DFT results

- clean TiN(100) surface, reaction HfCpCl3 → C5H4Cl3Hf* + H* (by C-H scission, with the H going to the surface's N; HfCpCl3 = trichloro(cyclopentadienyl)hafnium), 1.16 nm² supercell, gas pressure 10 Pa: transition-state theory on rev-vdW-DF2//r2SCAN+rVV10 (remark: this method missed its lab check on sticking probabilities; the product can fall back, so it assumes a further step that takes 1 s; with estimated vibrations) log10 of the site-normalized net reaction rate in s⁻¹ at 150 °C, with competing channels neglected -10.6, log10 of the site-normalized net reaction rate in s⁻¹ at 250 °C, with competing channels neglected -8.4, log10 of the site-normalized net reaction rate in s⁻¹ at 350 °C, with competing channels neglected -6.9, log10 of the site-normalized net reaction rate in s⁻¹ at 450 °C, with competing channels neglected -6.4
- association complex formed by SiH(CH₃)₃ and Al(CH₃)₃ in the gas phase before they exchange ligands to yield Si(CH₃)₄ and AlH(CH₃)₂, multiplicity = 1: ωB97X-D3(BJ) entropy with respect to the infinitely separated reactants (298 K, 1 bar) -149.7 J/(mol K), Hirshfeld charge of the first reactant fragment 0.18 e
- uncovered (110) face of tungsten, F atom (bonded to 2 W of the surface) of reacted MoF6 (split into F4Mo (on W) and 2 × F (on W)), coverage = 0.88/nm2: RPBE ΔSCF on r2SCAN+rVV10 geometries (remark: not checked against measurements; other products may be lower) F 1s core-electron binding energy shift (ΔCEBE) relative to F bound to Mo in an isolated MoF₆ molecule once the adsorbate-free substrate's work function is added -3.83 eV
- bis(1-dimethylamino-2-propoxo)nickel adsorbed on bare Cu(111), molecular adsorbate, areal density 0.67 nm⁻²: rev-vdW-DF2 (remark: the same calculation in r2SCAN+rVV10 missed its lab check; partly dissociated, with a bond stretched by over 18%) E_ads (negative for stable adsorption) -1.65 eV
- 4-atom Ir nucleus on an Ag(111) substrate, no reaction with the surface: r2SCAN+rVV10 (remark: this method missed its lab check) energy of the heaped or upright form less the flat-lying form 1.54 eV
- gaseous BClBr, name: bromochloroboron: ωB97X-D3(BJ) Hirshfeld charge on B 0.06 e, Hirshfeld charge on Cl -0.04 e, Hirshfeld charge on Br -0.03 e, spin population (Hirshfeld) of the boron atom 0.73, spin population (Hirshfeld) of the chlorine atom 0.13, spin population (Hirshfeld) of the bromine atom 0.14
- bimolecular oxidative-addition reaction between RhCl(PF₃)(g) and HCl(g) producing RhHCl₂(PF₃)(g): ωB97X-D3(BJ) product Cl-H distance for the bond that was broken 2.83 Å, MBO of the broken Cl–H bond in the product 0.00, new Rh–Cl bond length in the product 2.27 Å, Mayer bond order between the newly bonded Rh and Cl atoms in the product 0.90, new Rh–H bond length in the product 1.50 Å, Mayer bond order between the newly bonded Rh and H atoms in the product 0.91
- diamond (C), vanadium on a lattice site, defect charge +1, V relaxes away from the ideal site: r2SCAN off-center displacement of V 0.53 Å